N3PSr4 (Cm) by r²SCAN+SOC (remark: doubtful: the cell and its end members may not have kept one structure) -> mixing enthalpy with respect to C2/m SrN and C2/m SrP 26.26 meV/atom